DFT results

Q: What does r2SCAN+rVV10 give for Pb/1H-WS2 free-standing monolayer with two adjacent top-face S monovacancies (one Pb atom) (saddle-point geometry for through-sheet diffusion)?
A: The deformation energy of the sheet is 7.91 eV.

Task: estimate the r2SCAN+rVV10 result for single Fe atom on freestanding monolayer 1H-MoSe2 with one Mo and its six coordinating Se atoms removed (saddle-point geometry for through-sheet diffusion).
Answer: deformation energy of the sheet 1.27 eV